DFT results

formula  symmetry  case  method  remark  result
Ba2AuInO4  P4/mmm  Cd at the In position (Cd_In), substituted fraction x = 1/4  mBEEF  doubtful: it includes the strain energy of another functional's geometry  substitution energy 2.7 eV
Sr8Sb5Te  I-4  Ca at the Sr position (Ca_Sr) (site 1 of 2), substituted fraction x = 1/16  DFT (r2SCAN)  -  lattice constant a 9.970 Å; lattice constant c 9.975 Å; mean distance from the doped site to its 9 nearest neighbours 3.544 Å; change in volume per atom -0.884 %
Y3AlO6  R-3  neutral O monovacancy (V_O) (next to 1 Al), 40-atom supercell, elemental reference states  hybrid DFT (HSE06)  doubtful: it includes the strain energy of another functional's geometry  formation energy 7.0 eV
BaPtAl2  Cmcm  (001) slab, 14.6 Å thick film  r2SCAN+SOC  -  calculated band gap 0.0 eV
Y2ScInN4  Pmm2  -  hybrid DFT (HSE06)  -  calculated band gap 1.6 eV
La4Pt3Ag  Pmm2  Pb at the Ag position (Pb_Ag), substituted fraction x = 1/4  r2SCAN+rVV10  doubtful: it includes the strain energy of another functional's geometry  substitution energy -0.6 eV
lukechangite Na3Ce2C4O12F  -  -  MGGAC  -  largest spin moment on one atom 1.022 μB
Ca2Ag2CoO2S2  I4/mmm  -  hybrid DFT (HSE06)  doubtful  largest spin moment on one atom 2.619 μB
Rb2SbSnH  P21/m  -  DFT (r2SCAN)  -  hole mass (harmonic mean over directions) 0.476 m_e
ScGa3N4  P-43m  -  hybrid DFT (HSE06)  -  calculated band gap 3.7 eV
SiBiTe3  P-31m  sheet, 1 layer  HSEsol  -  electron affinity 3.8 eV
Ga2Se2Te  I4_1md  -  hybrid DFT (HSE06)  -  calculated widest gap near the Fermi level 2.603 eV; calculated gap between filled and empty levels 2.603 eV
LiCrGe2O6  C2/c  (010) surface, 8.5 Å film  BEEF-vdW  doubtful: it includes the strain energy of another functional's geometry  surface energy 1.5 J/m²
CaIn2PbCl6  R3  neutral native In interstitial (In_i), 30-atom supercell, elemental reference states  AM05  doubtful: it includes the strain energy of another functional's geometry  formation energy 1.5 eV
LaIrGeN  -  film, in (100) orientation,, ca. 10 Å thick, in the ordered crystal's own setting, outermost Ir sites occupied by Pd  hybrid DFT (HSE06)  -  calculated band gap 0.0 eV
Li2CaAg2P2  R-3m  (10-11) surface, 10.9 Å film  HSE12  doubtful: this k-mesh is coarse for a metal  ionization energy 3.9 eV
Nb2RhCo2  P4/mbm  (100) surface, 10.1 Å film  BEEF-vdW  -  work function 4.3 eV
TiPdZn2  F-43m  Ag at the Pd position (Ag_Pd), substituted fraction x = 1/8  hybrid DFT (HSE06)  -  density of states within about 0.4 eV of the Fermi level 0.329 states/eV per atom
Co2GaGe  Fm-3m  (110) slab, 8.1 Å thick film  hybrid DFT (HSE06)  -  density of states within about 0.2 eV of the Fermi level 0.243 states/eV per atom; spin polarisation near the Fermi level 1.23 %; largest spin moment on one atom 1.713 μB
Si2Te2I  P-1  two-dimensional (2D) nanosheet, 1 ML  HSE06+D3  -  calculated band gap 2.2 eV
BaFe2F8  C2  Cl at the F position (Cl_F) (site 2 of 4), substituted fraction x = 1/24  DD-r2SCANH  -  calculated widest gap near the Fermi level 5.729 eV; calculated gap between filled and empty levels 5.729 eV; net spin moment of the cell 0.000 μB; largest spin moment on one atom 4.330 μB
Ti4Ni3PtGe4  P-43m  -  DFT (r2SCAN)  -  electron effective mass 0.82 electron masses
LiH2N  C2/c  two-dimensional (2D) nanosheet, 2-layer stack  MVS  -  electron affinity 0.9 eV
Mg2HfZrRh4  P4/mmm  Y substituting for Hf, 1 in 4  DFT (PBEsol)  -  density of states within about 0.4 eV of the Fermi level 0.283 states/eV per atom
In3PSb2  P-3m1  -  DFT (PBEsol)  -  formation energy 0.0 eV per atom
Ti2V2Si2C  Cm  -  MACE-MPA-0 (machine-learned potential)  doubtful: the cell and its end members may not have kept one structure  energy of mixing from Ti2V2C3 and Ti2V2Si3 in the C2/m structure 97.65 meV/atom
SrZrP2O8  P-1  -  DFT (LDA)  -  calculated widest gap near the Fermi level 4.156 eV; calculated gap between filled and empty levels 4.156 eV
InAl5P6  C222  neutral Al monovacancy (V_Al) (site 2 of 3), 24-atom supercell, elemental reference states  DFT (r2SCAN)  doubtful: the cell, or its vacuum, may be too small for this result  formation energy 4.5 eV
Ru2Ni3Al5  Cmmm  (100) surface, 6.1 Å film  hybrid DFT (HSE06)  -  work function 4.7 eV
VTe4  -  two-dimensional (2D) nanosheet  DFT (LDA)  -  work function 5.2 eV
Sb2SSeTe  Pm  -  r2SCAN+rVV10  -  calculated band gap 0.3 eV
InGa2Al5N8  P3m1  Sn at the In position (Sn_In), substituted fraction x = 1/4  DFT (r2SCAN)  -  lattice constant a 3.170 Å; lattice constant c 20.73 Å; mean distance from the doped site to its 4 nearest neighbours 2.096 Å; change in volume per atom 0.168 %